DFT results

[DFT-r2SCAN] LuHfHO3 (space group R3m): density = 10.08 g/cm³, energy above competing phases = 62 meV/atom, cohesive energy = 6.67 eV/atom
[DFT-r2SCAN] ScMg3Al4B16 (space group P6/mmm): density = 3.08 g/cm³, energy above competing phases = 11 meV/atom, cohesive energy = 5.36 eV/atom, states at Fermi level = 0.08 per eV per atom
[rev-vdW-DF2] BN (space group R-3m): density = 2.31 g/cm³, energy above competing phases = -1187 meV/atom; vs measured: BN (cubic, F-43m): density 3.47 g/cm³ (298 K)
[DFT-r2SCAN] Ge3SiO8 (space group Pmmm): density = 5.80 g/cm³, energy above competing phases = 62 meV/atom, cohesive energy = 5.31 eV/atom
[DFT-r2SCAN] PbZnO2 (space group Pbca): density = 8.29 g/cm³, energy above competing phases = 103 meV/atom, cohesive energy = 3.83 eV/atom
[r2SCAN+rVV10] AgGa3 (space group Pmm2): density = 7.49 g/cm³, energy above competing phases = 77 meV/atom, cohesive energy = 3.00 eV/atom, states at Fermi level = 0.27 per eV per atom
[r2SCAN+rVV10] tetragonal PbTiO3: density = 7.96 g/cm³, energy above competing phases = -40 meV/atom, cohesive energy = 5.91 eV/atom; vs measured: density 7.9 g/cm³ (single crystal)
[r2SCAN+rVV10] LaTe2S (space group Cmcm): density = 6.17 g/cm³, energy above competing phases = -21 meV/atom, cohesive energy = 4.58 eV/atom, states at Fermi level = 0.16 per eV per atom
[DFT-r2SCAN] Ca5Ga6O14 (space group Cmc21): density = 4.13 g/cm³, energy above competing phases = 2 meV/atom, cohesive energy = 5.28 eV/atom
[DFT-r2SCAN] ScNb3O6 (space group P6322): density = 5.87 g/cm³, energy above competing phases = -43 meV/atom, cohesive energy = 6.96 eV/atom
[DFT-r2SCAN] Ba3Zn7O10 (space group Pmmm): density = 6.63 g/cm³, energy above competing phases = 84 meV/atom, cohesive energy = 4.17 eV/atom
[DFT-r2SCAN] SrAg2Sn2 (space group I4/mmm): density = 6.98 g/cm³, energy above competing phases = -11 meV/atom, cohesive energy = 3.17 eV/atom, states at Fermi level = 0.31 per eV per atom